According to r²SCAN, CdAgCuGeTe4 [#82] has a formation energy per atom of -0.22 eV/atom.
According to LDA, NiCrV4 [#123] has an average volume per atom of 11.9 Å3/atom.